DFT results

NiCl$_{2}$* → NiCl* + Cl* on Al-precovered Al/Ni-terminated NiAl(110) (12.8 Al/nm²), lateral cell area: 0.94 nm² / harmonic transition-state theory on r2SCAN+rVV10//rev-vdW-DF2 (remark: the same calculation in rev-vdW-DF2 missed its lab check on clean surfaces' barriers) / log10 of the reaction probability per collision from the gas (300 °C): 0.0